{"compound": "methylated amorphous SiO₂ with 2.8 × 10¹⁴ Si-CH₃/cm² and 1.4 × 10¹⁴ OH/cm² (SiOCH model)", "system": "reaction C4H12NSi* + H2O → C4H13NOSi + H* at a full inhibitor layer of bis(dimethylamino)dimethylsilane (bound by SiMe2(NMe2)2 + H* → SiC4H12N* + C2H7N; 0.7 per nm²), 1.45 nm² surface unit cell, gas-phase pressure of 10 Pa", "method": "transition-state theory on r2SCAN+rVV10", "remark": "this method missed its lab check on layers' densities and losses; one patch of a glass that a learned potential made; the slab may have a lower form", "decadic logarithm of the rate constant for release of the gaseous product from the surface in s⁻¹ at 250 °C": 11.1, "log10 of the reactive sticking coefficient at 250 °C": -17.6}